| Crystal | Symmetry | System | Method | Remark | Result |
|---|---|---|---|---|---|
| c-Si | - | C–O defect pair (C_i–O_i), most stable configuration of each charge state | DD-r2SCAN | - | relaxation volume for q = +1, EF at the VBM 16.5 Å3; ΔV_rel (q = +1, EF = EC) 13.8 Å3; (dE_f/dε_∥)_min over orientations, (001) biaxial strain, tension positive, q = +1, EF = E_VBM -217 meV/%; largest (most positive) strain derivative of the formation energy among defect orientations, (001) biaxial tension, charge state +1, Fermi level at the valence band maximum 47 meV/%; rate of change of the formation energy with uniaxial-stress tensile strain along [110], q = +1, Fermi energy at the valence band edge, lowest value over orientations -159 meV/%; formation energy change per unit tensile strain under [110] uniaxial stress, highest value over orientations, q = +1, EF at the valence band maximum 51 meV/% |
| ZrSiO4 | I41/amd | vacancy of O, in its lowest form at each charge | DFT (r2SCAN) | not checked against measurements | relaxation volume for q = +2, EF at the VBM 2.2 Å3; ΔV_rel (q = +2, EF = EC) 11.0 Å3; ∂E^f/∂ε_biax, (001) plane, tensile ε > 0, q = +2, EF = VBM -47 meV/%; rate of change of the formation energy with uniaxial-stress tensile strain along [100], q = +2, Fermi energy at the valence band edge, lowest value over orientations -103 meV/%; formation energy change per unit tensile strain under [100] uniaxial stress, highest value over orientations, q = +2, EF at the valence band maximum 58 meV/% |
| wurtzite AlN | P6_3mc, no. 186 | Ge atom occupying a N lattice site (Ge_N), most stable configuration of each charge state | hybrid DFT (HSE06) | not checked against measurements | relaxation volume for q = -1, EF at the VBM 20.1 Å3; ΔV_rel (q = -1, EF = EC) 13.1 Å3; ∂E^f/∂ε_biax, (001) plane, tensile ε > 0, q = -1, EF = VBM -512 meV/%; strain derivative of the defect formation energy under uniaxial tension along [100], charge state -1, Fermi level at the VBM -182 meV/% |
| CuAl2 | I4/mcm | off-center Ar on Cu's site | DFT (r2SCAN) | a host atom left its site as it relaxed | defect relaxation volume (192-site supercell) 26.8 Å3; distance from the point-defect atom to the closest aluminum atom 2.45 angstrom; off-centre displacement of the Ar defect atom from its site 0.93 angstrom |
| alpha-GaN | - | P–F defect pair (P_N–F_i), most stable configuration of each charge state | DFT (r2SCAN) | not checked against measurements | relaxation volume for q = +1, EF at the VBM 22.2 Å3; ΔV_rel (q = +1, EF = EC) 27.9 Å3; ∂E^f/∂ε_biax, (001) plane, tensile ε > 0, q = +1, EF = VBM -391 meV/%; rate of change of the formation energy with uniaxial-stress tensile strain along [100], q = +1, Fermi energy at the valence band edge, lowest value over orientations -164 meV/%; formation energy change per unit tensile strain under [100] uniaxial stress, highest value over orientations, q = +1, EF at the valence band maximum -116 meV/% |
| zircon-type HfSiO4 | - | F–vacancy defect pair (F_O–V_Hf), most stable configuration of each charge state | DFT (r2SCAN) | not checked against measurements | relaxation volume for q = -3, EF at the VBM 9.4 Å3; ΔV_rel (q = -3, EF = EC) -2.5 Å3; ∂E^f/∂ε_biax, (001) plane, tensile ε > 0, q = -3, EF = VBM -107 meV/%; rate of change of the formation energy with uniaxial-stress tensile strain along [100], q = -3, Fermi energy at the valence band edge, lowest value over orientations -58 meV/%; formation energy change per unit tensile strain under [100] uniaxial stress, highest value over orientations, q = -3, EF at the valence band maximum -44 meV/% |
| zinc-blende GaAs | F-43m, no. 216 | interstitial O atom (O_i), in the most stable geometry along its diffusion pathway | hybrid DFT (HSE06) | the same calculation in r2SCAN missed its lab check | V_rel (q = 0) 13.5 Å3 |
| rock-salt TiC | Fm-3m | vanadium (V, which isn't a vacancy) on Ti's site | RPBE | not checked against measurements | relaxation volume -2.9 Å3; strain derivative of the formation energy under tensile biaxial strain in the (001) plane 64 meV/%; strain derivative of the defect formation energy under uniaxial tension along [100] 26 meV/% |
| corundum (Al2O3) | - | Ga–vacancy defect pair (Ga_Al–V_Al), in the most stable geometry along its diffusion pathway | hybrid DFT (HSE06) | a rival form or path lies close; not checked against measurements | relaxation volume for q = -3, EF at the VBM 9.5 Å3; ΔV_rel (q = -3, EF = EC) -15.1 Å3 |
| MgO | Fm-3m | vacancy of Mg next to a vacancy of O, in its lowest form at each charge | DD-r2SCAN | not checked against measurements | relaxation volume for q = -2, EF at the VBM 6.2 Å3; ΔV_rel (q = -2, EF = EC) -14.5 Å3; (dE_f/dε_∥)_min over orientations, (001) biaxial strain, tension positive, q = -2, EF = E_VBM -115 meV/%; largest (most positive) strain derivative of the formation energy among defect orientations, (001) biaxial tension, charge state -2, Fermi level at the valence band maximum -89 meV/%; rate of change of the formation energy with uniaxial-stress tensile strain along [110], q = -2, Fermi energy at the valence band edge, lowest value over orientations -54 meV/%; formation energy change per unit tensile strain under [110] uniaxial stress, highest value over orientations, q = -2, EF at the valence band maximum -42 meV/% |
| B4 ZnO | - | Li atom occupying a Zn lattice site (Li_Zn), most stable configuration of each charge state | DFT (r2SCAN) | not checked against measurements | relaxation volume for q = -1, EF at the VBM -4.1 Å3; ΔV_rel (q = -1, EF = EC) -5.8 Å3; ∂E^f/∂ε_biax, (001) plane, tensile ε > 0, q = -1, EF = VBM 45 meV/%; strain derivative of the defect formation energy under uniaxial tension along [100], charge state -1, Fermi level at the VBM 12 meV/% |
| Pt2Si | I4/mmm, no. 139 | vacancy on the Si sublattice (V_Si) | DFT (r2SCAN) | - | defect relaxation volume (96-site supercell) -9.4 Å3 |